Task: estimate the r2SCAN result for SrTi2SnS6 in P4/mmm.
Answer: density of states N(E) averaged over approximately E_F ± 0.2 eV 0.216 states/eV per atom

Task: estimate the PBEsol result for Cd₄GeSiO₈ in P3m1.
Answer: electron band mass 0.25 m_0